Computed values

According to BEEF-vdW, AgKCsSb [P2_1/m] (biaxial ε_∥ = -1.2%, (001) plane) has an energy relative to the unstrained cell of 0.604 meV/atom and a mean in-plane stress, positive in tension of -0.187 GPa. According to GAM, arsenopyrite-type IrN2 (uniaxial ε_[100] = +1.5%, ε_⊥ = 0) has an energy relative to the unstrained cell of 3.524 meV/atom and a uniaxial stress, positive in tension of 8.333 GPa. At the DFT-r2SCAN level, Ba4SSe3 [Cmmm] (+2.4% biaxial strain in the (100) plane) shows an energy relative to the unstrained cell of 9.424 meV/atom and a mean in-plane stress, positive in tension of 1.706 GPa. According to AM05, CsRbLiRhBr6 [P3m1] (+1.5% biaxial strain in the (11-20) plane) has an energy relative to the unstrained cell of 0.998 meV/atom and a mean in-plane stress, positive in tension of 0.314 GPa. According to DFT (LDA), MgGeP2 [I-42d] (+1% biaxial strain in the (100) plane) has an energy relative to the unstrained cell of 1.249 meV/atom and a mean in-plane stress, positive in tension of 0.947 GPa. According to PET-OMAD-S (machine-learned potential), TiHf2N2 [R-3m] (+1.12% shear, axes [0001] and [1-100]) has an energy relative to the unstrained cell of 0.617 meV/atom and a shear stress of 1.383 GPa. According to CHGNet 0.3.0 (machine-learned potential), Sn2CuNiCo [P3m1] (biaxial ε_∥ = +2%, (11-20) plane) has an energy relative to the unstrained cell of 3.496 meV/atom and a mean in-plane stress, positive in tension of 1.590 GPa. According to DFT-r2SCAN, SnCaO3 [R-3] (under biaxial strain of +2% in the (0001) plane, other dimensions fixed) has an energy relative to the unstrained cell of 12.22 meV/atom and a mean in-plane stress, positive in tension of 7.017 GPa. According to DFT (LDA), CaZnP [C2/m] (+3% uniaxial strain along [010], other dimensions held) has an energy relative to the unstrained cell of 5.948 meV/atom and a uniaxial stress, positive in tension of 3.219 GPa. At the PET-OMat-S (machine-learned potential) level, Co2N [Pnnm] (+3.6% shear strain between [010] and [100]) shows an energy relative to the unstrained cell of 5.957 meV/atom and a shear stress of 5.696 GPa. According to DFT-PBEsol, TaSc2LiO6 [R3] (under biaxial strain of +2.25% in the (0001) plane, other dimensions fixed) has an energy relative to the unstrained cell of 12.01 meV/atom and a mean in-plane stress, positive in tension of 7.181 GPa. At the r²SCAN+SOC level, YLaRbKTe4 [P2/m] (under biaxial strain of +1.6% in the (001) plane, other dimensions fixed) shows an energy relative to the unstrained cell of 4.208 meV/atom and a mean in-plane stress, positive in tension of 1.055 GPa. According to r²SCAN+D3(BJ), HfZrS3Te [Cm] (+0.75% biaxial strain in the (100) plane) has an energy relative to the unstrained cell of 1.196 meV/atom and a mean in-plane stress, positive in tension of 1.029 GPa. At the r²SCAN+D3(BJ) level, ZrSe2 [R-3m] (biaxial ε_∥ = -0.75%, (0001) plane) shows an energy relative to the unstrained cell of 1.313 meV/atom and a mean in-plane stress, positive in tension of -1.035 GPa. According to DFT-PBEsol, IrHfLiGe [F-43m] (+4.5% shear, axes [001] and [110]) has an energy relative to the unstrained cell of 10.26 meV/atom and a shear stress of 4.923 GPa. At the MACE-MPA-0 (machine-learned potential) level, Cu3SrO4 [Cmmm] (uniaxial strain ∥ [010]: -1%) shows an energy relative to the unstrained cell of 0.979 meV/atom and a uniaxial stress, positive in tension of -2.263 GPa. According to MACE-MPA-0 (machine-learned potential), BiGd2O2 [I4/mmm] (uniaxial strain ∥ [001]: +1%) has an energy relative to the unstrained cell of 0.446 meV/atom and a uniaxial stress, positive in tension of 0.660 GPa. According to vdW-DF3-opt1, MgSrS2O8 [R-3] (under biaxial strain of +3% in the (0001) plane, other dimensions fixed) has an energy relative to the unstrained cell of 9.987 meV/atom and a mean in-plane stress, positive in tension of 4.563 GPa. At the DFT-PBEsol level, cubic diamond (C) (biaxial ε_∥ = -3%, (110) plane) shows an energy relative to the unstrained cell of 42.50 meV/atom and a mean in-plane stress, positive in tension of -42.20 GPa. According to PET-OMat-S (machine-learned potential), Al2SbAs [P4/mmm] (uniaxial strain ∥ [110]: +2.4%) has an energy relative to the unstrained cell of 4.088 meV/atom and a uniaxial stress, positive in tension of 2.408 GPa. According to DFT-r2SCAN, Sr2HfO4 [Pbam] (-1.5% biaxial strain in the (001) plane) has an energy relative to the unstrained cell of 5.341 meV/atom and a mean in-plane stress, positive in tension of -3.914 GPa. At the HSEsol level, GaCa3O [Pm-3m] (biaxial ε_∥ = -0.8%, (001) plane) (remark: doubtful: the k-mesh, or the interpolation on it, may be too coarse) shows an energy relative to the unstrained cell of 1.171 meV/atom and a mean in-plane stress, positive in tension of -1.048 GPa. At the DFT-r2SCAN level, TaAsO5 [P4/nmm] (-3.6% uniaxial strain along [110], other dimensions held) shows an energy relative to the unstrained cell of 12.66 meV/atom and a uniaxial stress, positive in tension of -8.928 GPa. At the MS-PBEl level, AlInP2 [I-42d] (biaxial ε_∥ = +1.5%, (001) plane) shows an energy relative to the unstrained cell of 3.420 meV/atom and a mean in-plane stress, positive in tension of 1.585 GPa. According to DFT-r2SCAN, SnSi2Ge3 [Cm] (biaxial ε_∥ = +2%, (001) plane) has an energy relative to the unstrained cell of 8.647 meV/atom and a mean in-plane stress, positive in tension of 2.854 GPa. At the DFT-r2SCAN level, TiPd2 [I4/mmm] (+1% uniaxial strain along [100]) (remark: doubtful) shows an energy relative to the unstrained cell of -1.971 meV/atom. According to optB88-vdW, HfS3 [P21/m] (+3% uniaxial strain along [100]) has an energy relative to the unstrained cell of 5.544 meV/atom and a uniaxial stress, positive in tension of 2.759 GPa. According to PET-OMAD-S (machine-learned potential), Ti2HgZnO6 [R3] (uniaxial strain ∥ [0001]: +1.2%) has an energy relative to the unstrained cell of 0.740 meV/atom and a uniaxial stress, positive in tension of 1.788 GPa. At the MACE-MPA-0 (machine-learned potential) level, HgAg2GeTe4 [I-4] (biaxial ε_∥ = +1.5%, (001) plane) shows an energy relative to the unstrained cell of 1.380 meV/atom and a mean in-plane stress, positive in tension of 0.438 GPa. At the SCAN+rVV10 level, hafnon (HfSiO4) (uniaxial strain ∥ [001]: +1%) shows an energy relative to the unstrained cell of 1.232 meV/atom and a uniaxial stress, positive in tension of 3.937 GPa. According to DFT-PBEsol, PbHgSe2 [P-4m2] (biaxial ε_∥ = +3%, (110) plane) has an energy relative to the unstrained cell of 3.171 meV/atom and a mean in-plane stress, positive in tension of 0.489 GPa. At the r²SCAN+rVV10+SOC level, Pb2Na2S3 [C2/m] (uniaxial strain ∥ [001]: -0.75%) shows an energy relative to the unstrained cell of 0.116 meV/atom and a uniaxial stress, positive in tension of -0.178 GPa.